intermetallic Co₂Pd₂Ag₅Sn₃ in P3m1 / GGA-PBE / magnetic moment: 0.3 μB/atom